We ran r²SCAN on Mn diffusion along the (10-11)[1-210] symmetric tilt grain boundary in hcp Ru (remark: this method missed its lab check) and found that its migration barrier of the pair of substitutional Mn and a vacancy on Ru sites (along [1-210]) is 1.89 eV, its migration barrier of the pair of substitutional Mn and a vacancy on Ru sites (along [10-1-2]) is 2.40 eV, its migration barrier of the Mn interstitial or interstitialcy (along [1-210]) is 0.96 eV and its migration barrier of the Mn interstitial or interstitialcy (along [10-1-2]) is 2.26 eV.